Computed values

DFT (r2SCAN) gives a neutral Sc-site vacancy (VSc) in CN₂Sc₆ (C2/m) (site 4i at 0.17 0 0.57, Sc-rich) a formation energy of 2.92 eV.

hybrid DFT (HSE06) gives interstitial H in Na2PdO2 (Immm) a transition level above valence band (+1/0) of 1.74 eV, a transition level below conduction band (+1/0) of 1.37 eV, a transition level above valence band (0/-1) of 2.30 eV and a transition level below conduction band (0/-1) of 0.81 eV.